{"compound": "amorphous InGaZnO4 (cooled at 270 K/ps)", "system": "Zn atom (bonded to 3 O and 1 H; to 4 O without the defect; 1.66 Å from the defect) at an O vacancy with one H 3.5 Å away (charge -1; as H on metal; the missing O was bonded to 1 In and 3 Zn; the metals nearest to the vacant site are In at 1.6 Å, In at 1.8 Å, Zn at 2.0 Å, Zn at 3.6 Å and In at 3.9 Å)", "method": "r2SCAN", "remark": "not checked against measurements; a learned potential made the glass; metals trap two of the electrons, and in HSE06 such forms are almost never as stable as charge +1; includes a lasting rearrangement of the glass; without the cell's charged background, about 0.2 eV higher per unit of positive charge; with the core hole its sign may differ", "Zn 1s XPS binding energy shift (initial-state approximation) referenced to the mean of all Zn sites in the defect-free film [eV]": 0.62, "initial-state Zn 1s core-level shift (CLS) from the same atom's binding energy in the pristine structure [eV]": 0.40}
{"compound": "amorphous Ga-Zn oxide (Ga:Zn = 2:1)", "system": "Zn atom (bonded to 4 O; 2.80 Å from the defect) at interstitial H (charge +1; as a hydroxyl; nearest metals Zn at 2.3 Å, Ga at 2.4 Å, Zn at 2.8 Å, Ga at 3.0 Å and Ga at 3.1 Å)", "method": "r2SCAN", "remark": "not checked against measurements; a learned potential made the glass; without the cell's charged background, about 0.2 eV higher per unit of positive charge; with the core hole its sign may differ", "Zn 1s XPS binding energy shift (initial-state approximation) referenced to the mean of all Zn sites in the defect-free film [eV]": 0.01, "initial-state Zn 1s core-level shift (CLS) from the same atom's binding energy in the pristine structure [eV]": 0.03}
{"compound": "amorphous 1:2:1 indium-gallium-zinc oxide", "system": "Zn atom (bonded to 4 O; 2.58 Å from the defect) at an O vacancy with two H 2.2 and 4.7 Å away (charge +2; as one H on metal and a hydroxyl; the missing O was bonded to 2 In, 1 Ga and 1 Zn; the metals nearest to the vacant site are Zn at 2.0 Å, Ga at 2.1 Å, In at 2.5 Å, In at 2.9 Å and Ga at 3.2 Å)", "method": "r2SCAN", "remark": "not checked against measurements; a learned potential made the glass; without the cell's charged background, about 0.2 eV higher per unit of positive charge; with the core hole its sign may differ", "Zn 1s XPS binding energy shift (initial-state approximation) referenced to the mean of all Zn sites in the defect-free film [eV]": -0.32, "initial-state Zn 1s core-level shift (CLS) from the same atom's binding energy in the pristine structure [eV]": 0.04}
{"compound": "amorphous 4:1:1 indium-gallium-zinc oxide", "system": "Zn atom (neighbours O at 1.86, 1.91, 2.01 and 2.17 Å; nearest metal In at 3.10 Å; 3.87 Å from the defect) at interstitial H (charge +1; as a hydroxyl; nearest metals Ga at 2.7 Å, Ga at 2.7 Å, In at 2.8 Å, In at 2.8 Å and In at 3.0 Å)", "method": "r2SCAN", "remark": "not checked against measurements; a learned potential made the glass; without the cell's charged background, about 0.2 eV higher per unit of positive charge; with the core hole its sign may differ", "Zn 1s XPS binding energy shift (initial-state approximation) referenced to the mean of all Zn sites in the defect-free film [eV]": -0.43, "initial-state Zn 1s core-level shift (CLS) from the same atom's binding energy in the pristine structure [eV]": -0.42}
{"compound": "amorphous ternary oxide containing indium and zinc in a mole ratio of 2 to 1", "system": "Zn atom (bonded to 4 O; 3.67 Å from the defect) at an O vacancy holding one H (charge +1; as H on metal; the missing O was bonded to 1 In and 2 Zn; nearest metals Zn at 1.9 Å, In at 1.9 Å, Zn at 2.4 Å, In at 3.4 Å and In at 3.5 Å)", "method": "r2SCAN", "remark": "not checked against measurements; a learned potential made the glass; without the cell's charged background, about 0.2 eV higher per unit of positive charge; with the core hole its sign may differ", "Zn 1s XPS binding energy shift (initial-state approximation) referenced to the mean of all Zn sites in the defect-free film [eV]": -0.45, "initial-state Zn 1s core-level shift (CLS) from the same atom's binding energy in the pristine structure [eV]": -0.15}
{"compound": "amorphous 5:1:3 indium-gallium-zinc oxide", "system": "Zn atom (bonded to 4 O; 3.64 Å from the defect) at an O vacancy holding two H (charge 0; as two H on metals; the missing O was bonded to 2 In, 1 Ga and 1 Zn; nearest metals Zn at 2.1 Å, Ga at 2.1 Å, In at 2.2 Å, In at 2.3 Å and In at 3.4 Å)", "method": "r2SCAN", "remark": "not checked against measurements; a learned potential made the glass; with the core hole its sign may differ", "Zn 1s XPS binding energy shift (initial-state approximation) referenced to the mean of all Zn sites in the defect-free film [eV]": -0.33, "initial-state Zn 1s core-level shift (CLS) from the same atom's binding energy in the pristine structure [eV]": -0.10}
{"compound": "amorphous ternary oxide containing indium and zinc in a mole ratio of 1 to 3", "system": "Zn atom (with a share of the trapped electrons; neighbours O at 1.92, 1.99 and 2.13 Å; nearest metal Zn at 2.39 Å; 1.83 Å from the defect) at an O vacancy with one H 3.9 Å away (charge -1; as H on metal; the missing O was bonded to 1 In and 3 Zn; the metals nearest to the vacant site are Zn at 1.5 Å, Zn at 1.7 Å, Zn at 1.8 Å, Zn at 2.6 Å and Zn at 2.9 Å)", "method": "r2SCAN", "remark": "not checked against measurements; a learned potential made the glass; metals trap two of the electrons, and in HSE06 such forms are almost never as stable as charge +1; without the cell's charged background, about 0.2 eV higher per unit of positive charge; with the core hole its sign may differ", "Zn 1s XPS binding energy shift (initial-state approximation) referenced to the mean of all Zn sites in the defect-free film [eV]": 0.77, "initial-state Zn 1s core-level shift (CLS) from the same atom's binding energy in the pristine structure [eV]": 0.88}
{"compound": "amorphous ternary oxide containing indium and zinc in a mole ratio of 1 to 1", "system": "Zn atom (with a share of the trapped electrons; neighbours O at 1.92 and 2.06 Å; nearest metal Zn at 2.54 Å; 2.66 Å from the defect) at an O vacancy holding one H (charge -1; as H on metal; the missing O was bonded to 1 In and 3 Zn; nearest metals Zn at 2.2 Å, Zn at 2.2 Å, Zn at 2.2 Å, In at 2.3 Å and Zn at 2.7 Å)", "method": "r2SCAN", "remark": "not checked against measurements; a learned potential made the glass; it may ionize in a larger cell; metals trap two of the electrons, and in HSE06 such forms are almost never as stable as charge +1; without the cell's charged background, about 0.2 eV higher per unit of positive charge; with the core hole its sign may differ", "Zn 1s XPS binding energy shift (initial-state approximation) referenced to the mean of all Zn sites in the defect-free film [eV]": 1.38, "initial-state Zn 1s core-level shift (CLS) from the same atom's binding energy in the pristine structure [eV]": 1.29}